{"compound": "tetragonal ordered In0.125Sc0.625Al0.25N", "space_group": "I-4m2", "method": "PET-OMat-S (machine-learned potential)", "shear modulus (Hill average) [GPa]": 54.07, "Young's modulus (Hill average) [GPa]": 144.2, "elastic constant C11 [GPa]": 238.1, "elastic constant C12 [GPa]": 77.17, "elastic constant C13 [GPa]": 120.2, "elastic constant C33 [GPa]": 190.2}
{"compound": "tetragonal CuCo2", "space_group": "I4/mmm", "method": "EAM (force field)", "shear modulus (Hill average) [GPa]": 61.56, "Young's modulus (Hill average) [GPa]": 163.0, "elastic constant C11 [GPa]": 266.5, "elastic constant C12 [GPa]": 66.97, "elastic constant C13 [GPa]": 130.7, "elastic constant C33 [GPa]": 195.8}